Simulation summary

## AuCo in #129
EAM (force field) results
mean atomic volume: 14.0 Å^3/atom

## Hg4ZnSSe4 in #44
r²SCAN results
mean atomic volume: 27.3 Å^3/atom